HSEsol gives zinc replacing molybdenum (site 1 of 2) in hexagonal molybdenum mononitride (MoN) [P6₃/mmc] (with 6.25% zinc) an electronic density of states near the Fermi level (within about 0.4 eV) of 0.266 states/eV per atom. PET-OMat-S (machine-learned potential) predicts that tetragonal TiWRu₃Co₃ [P-4m2] has a volume per atom of 13.0 A^3/atom. r2SCAN meta-GGA predicts that orthorhombic Al₂InSb₃ [Cmc2₁] has a shear modulus (VRH average) of 28.60 GPa, a VRH-averaged elastic modulus E of 72.43 GPa, a ΔH_mix relative to InSb (P63mc) and AlSb (P63mc) of -0.775 meV/atom, a Poisson's ratio (Voigt–Reuss–Hill average) of 0.266, an empirically predicted hardness HV of 4.318 GPa and a longitudinal wave speed cL in a polycrystal of 4.358 km s⁻¹. r²SCAN+SOC gives Y substituting for Sc (11-fold site) in Sc6RuTe2 [P31m] (1 in 18) (remark: doubtful: it includes the strain energy of another functional's geometry) a substitutional energy of -0.25 eV. r2SCAN meta-GGA gives calcium replacing hafnium in tetragonal HfNi₂Si₂ [I4/mmm] (1 out of 5) an electronic density of states near the Fermi level (within about 0.4 eV) of 0.544 states/eV per atom. HSE06 hybrid DFT predicts that gold replacing zinc in monoclinic Cd₃ZnSe₃Te [Pm] (1 out of 4) has a computed largest spacing between adjacent energy levels near the Fermi level of 0.924 eV and a computed gap between the highest occupied and lowest unoccupied levels of 0.000 eV. r²SCAN+rVV10 gives Al substituting for V in NbVO5 [Pnma] (1 in 4) a cell spin magnetic moment of 2 μ_B and a highest spin magnetic moment among all atomic sites of 0.285 μ_B. HSE06 hybrid DFT gives a tetragonal ThNiSi(110) slab [I4₁md] (10.0 Å thin film) (remark: doubtful: it includes the strain energy of another functional's geometry) a γ_surf of 1.62 J m⁻².